DFT results

Formula; Symmetry; Case; Method; Remark; Result
AgInSb; R3m, rhombohedral; -; r2SCAN; -; "D(E) averaged from about 0.2 eV below to about 0.2 eV above EF 0.366 states/eV per atom; average electron speed at the Fermi level 11.04 10⁵ m/s"
Cd6SnSiNF; F-43m; -; r2SCAN; doubtful; D(E) averaged from about 0.2 eV below to about 0.2 eV above EF 0.298 states/eV per atom
Ti2ZnGa3; Cmmm, orthorhombic; under uniaxial strain of -1% in the [100] direction; HISS; -; D(E) averaged from about 0.2 eV below to about 0.2 eV above EF 0.270 states/eV per atom
HfNbZrS6; R3, rhombohedral; -; rVV10; -; "D(E) averaged from about 0.2 eV below to about 0.2 eV above EF 0.525 states/eV per atom; Voigt–Reuss–Hill shear modulus 26.72 GPa; polycrystalline Young's modulus (Hill) 66.10 GPa; elastic tensor component C11 136.6 GPa; elastic tensor component C12 28.42 GPa; elastic tensor component C13 11.96 GPa"
Li3Ge; Fm-3m, cubic; -; WC; -; "D(E) averaged from about 0.2 eV below to about 0.2 eV above EF 0.334 states/eV per atom; average electron speed at the Fermi level 7.519 10⁵ m/s"
Au2InSn; R3m, rhombohedral; -; r2SCAN; -; "D(E) averaged from about 0.2 eV below to about 0.2 eV above EF 0.387 states/eV per atom; average electron speed at the Fermi level 10.40 10⁵ m/s; ΔE relative to Pmmn 82.16 meV per atom"
DyCoAl2; Cmcm; -; r2SCAN; -; "D(E) averaged from about 0.2 eV below to about 0.2 eV above EF 0.945 states/eV per atom; spin polarization near the Fermi level -32.91 %; largest on-site spin moment 4.884 μ_B"
Mo2Ga2C; P63/mmc, hexagonal; -; HSE06; -; D(E) averaged from about 0.2 eV below to about 0.2 eV above EF 0.276 states/eV per atom